{"formula": "(H3O)LiSO4", "sg": "Pna21, no. 33", "xc": "r2SCAN meta-GGA", "distance to the next valence band [eV]": 0.00}
{"formula": "Mg2AgZn2", "sg": "C2/c, no. 15", "xc": "r2SCAN meta-GGA", "states at the Fermi level per eV per atom of its element (Ag 4d)": 0.025, "states at the Fermi level per eV per atom of its element (Zn 3d)": 0.004}
{"formula": "C16H17ClN2O3", "sg": "P-1, no. 2", "xc": "r2SCAN+rVV10", "distance to the next valence band [eV]": 0.01}
{"formula": "Fe3Si", "sg": "I4/mmm, no. 139", "xc": "r2SCAN meta-GGA", "plasma frequency [eV]": 3.86, "rms Fermi velocity [×10⁵ m/s]": 4.06, "resistivity times mean free path [×10⁻¹⁶ Ω m²]": 15.1, "lowest plasma frequency [eV]": 3.19, "highest plasma frequency [eV]": 4.16, "resistivity times mean free path along best axis [×10⁻¹⁶ Ω m²]": 13.2}
{"formula": "YGeS", "sg": "I4/mmm", "xc": "r2SCAN meta-GGA", "mean Bader basin volume (Y) [Å³]": 14.6, "mean Bader basin volume (Ge) [Å³]": 23.2, "mean Bader basin volume (S) [Å³]": 25.1}
{"formula": "Sr2Ca7Mg2", "sg": "C2/m, no. 12", "xc": "r2SCAN meta-GGA", "states at the Fermi level per eV per atom of its element (Sr 4d)": 1.27, "states at the Fermi level per eV per atom of its element (Ca 3d)": 0.83}
{"formula": "LaPdBr", "sg": "P-3m1, no. 164", "xc": "r2SCAN+rVV10", "electrons per atom (filled shells, La 5d)": 1.8, "band centre from the valence band top (filled shells, La 5d) [eV]": -2.83, "electrons per atom (filled shells, La 4f)": 0.2, "band centre from the valence band top (filled shells, La 4f) [eV]": -2.43, "electrons per atom (filled shells, Pd 4d)": 9.3, "band centre from the valence band top (filled shells, Pd 4d) [eV]": -2.93}
{"formula": "Zr4TaRu5", "sg": "P4/mmm", "xc": "r2SCAN meta-GGA", "electrons per atom (filled shells, Zr 4d)": 2.9, "band centre from the Fermi level (filled shells, Zr 4d) [eV]": -3.15, "electrons per atom (filled shells, Ta 5d)": 3.7, "band centre from the Fermi level (filled shells, Ta 5d) [eV]": -3.70, "electrons per atom (filled shells, Ru 4d)": 7.4, "band centre from the Fermi level (filled shells, Ru 4d) [eV]": -3.13}